Computed values

Ta8Nb in I4/mmm, (110) slab, slab thickness = 7.0 Å
functional: mBEEF
remark: doubtful: it includes the strain energy of another functional's geometry
surface energy: 2.5 J/m²

NaLaTiO4 in P4/nmm, (100) surface, 9.4 Å film
functional: DFT (LDA)
remark: doubtful: it includes the strain energy of another functional's geometry
surface energy: 1.1 J/m²

TaPd3 in P63/mmc, (10-10) slab, slab thickness = 14.2 Å
functional: DFT (PBEsol)
surface energy: 2.0 J/m²

CsRb2LaF6 in C2/m, (010) surface, 7.0 Å film
functional: PET-MAD-S 1.6 (machine-learned potential)
surface energy: 0.2 J/m²

TlZnCl3 in C2/m, (001) slab, slab thickness = 19.4 Å
functional: DFT (r2SCAN)
surface energy: 0.1 J/m²

Ta7Mo in R-3m, (11-20) slab, slab thickness = 6.9 Å
functional: PET-OMat-S (machine-learned potential)
surface energy: 2.3 J/m²

MgInBi in Pnma, (001) slab, slab thickness = 12.8 Å
functional: PET-OMat-S (machine-learned potential)
surface energy: 0.5 J/m²

Sr3AgIn in Cmcm, (001) slab, slab thickness = 5.6 Å
functional: DFT (r2SCAN)
surface energy: 0.5 J/m²